{"formula": "aqueous Ge(OH)3-SnH3", "case": "before any attack on the bond shown by the dash", "xc": "B3LYP-D4/C-PCM", "distance between the central Ge and the leaving Sn [angstrom]": 2.630}